Calculations on Co₃NiCu₂ in Cm (-1% uniaxial strain along [010]) with RPBE yield a D(E) averaged from about 0.2 eV below to about 0.2 eV above EF of 0.987 states/eV per atom, a near-EF spin polarization of -67.89 % and a maximum site-projected spin moment of 1.685 μ_B.